[PBEsol] Ca2GeO4 (No. 14): shortest distance from Ca to another atom = 2.283 Å